CsLiBe2I3BrCl2 [P1]
functional: r2SCAN, static, by perturbation theory
zero-frequency NLO coefficient d for co-polarized fields, maximized over direction: 3.78 pm/V
static Kurtz–Perry coefficient dKP: 1.82 pm/V